{"compound": "Si2O3Br2", "space_group": "C2", "method": "rev-vdW-DF2", "density ρ [g/cm^3]": 2.62}
{"compound": "PtGeI6", "space_group": "R3", "method": "rev-vdW-DF2", "density ρ [g/cm^3]": 6.04}
{"compound": "ScTaN2", "space_group": "P63/mmc", "method": "r2SCAN", "density ρ [g/cm^3]": 9.83, "signed distance to the hull of all other phases (positive above) [meV atom⁻¹]": -77, "cohesive energy (E_coh) [eV/atom]": 7.26, "DOS at EF [per eV per atom]": 0.01}
{"compound": "NaSr2Sb", "space_group": "Fm-3m", "method": "r2SCAN+rVV10", "density ρ [g/cm^3]": 3.92, "signed distance to the hull of all other phases (positive above) [meV atom⁻¹]": 222, "cohesive energy (E_coh) [eV/atom]": 2.55, "DOS at EF [per eV per atom]": 0.31}
{"compound": "LiCuBeGe", "space_group": "F-43m", "method": "r2SCAN", "density ρ [g/cm^3]": 5.32, "signed distance to the hull of all other phases (positive above) [meV atom⁻¹]": 235, "cohesive energy (E_coh) [eV/atom]": 3.29, "DOS at EF [per eV per atom]": 0.11}
{"compound": "LaCu4Cl12", "space_group": "Im-3", "method": "r2SCAN", "density ρ [g/cm^3]": 3.61, "signed distance to the hull of all other phases (positive above) [meV atom⁻¹]": 110, "cohesive energy (E_coh) [eV/atom]": 3.15, "DOS at EF [per eV per atom]": 0.43}
{"compound": "PuNiGa", "space_group": "P-62m, no. 189", "method": "r2SCAN", "density ρ [g/cm^3]": 11.75, "signed distance to the hull of all other phases (positive above) [meV atom⁻¹]": -40, "cohesive energy (E_coh) [eV/atom]": 4.08, "DOS at EF [per eV per atom]": 0.83}
{"compound": "KVBr3", "space_group": "P63/mmc, no. 194", "method": "r2SCAN+rVV10", "density ρ [g/cm^3]": 3.85, "signed distance to the hull of all other phases (positive above) [meV atom⁻¹]": 8, "cohesive energy (E_coh) [eV/atom]": 3.62}
{"compound": "Zr5Sb3", "space_group": "P63/mcm, no. 193", "method": "r2SCAN", "density ρ [g/cm^3]": 7.55, "cohesive energy (E_coh) [eV/atom]": 5.28, "DOS at EF [per eV per atom]": 0.69}
{"compound": "La4P3", "space_group": "R-3m, no. 166", "method": "r2SCAN+rVV10", "density ρ [g/cm^3]": 5.00, "cohesive energy (E_coh) [eV/atom]": 5.46}
{"compound": "CuNiGa4S8", "space_group": "P1, no. 1", "method": "r2SCAN", "density ρ [g/cm^3]": 3.83, "cohesive energy (E_coh) [eV/atom]": 3.78}
{"compound": "MnFeSb", "space_group": "P63mc, no. 186", "method": "r2SCAN", "density ρ [g/cm^3]": 7.82, "signed distance to the hull of all other phases (positive above) [meV atom⁻¹]": 256, "cohesive energy (E_coh) [eV/atom]": 3.38, "DOS at EF [per eV per atom]": 0.29}